Within HSE, a (100)-oriented AuAg2In surface [I4/mmm] (6.1 Å film) is found to have a calculated band gap of 0.0 eV.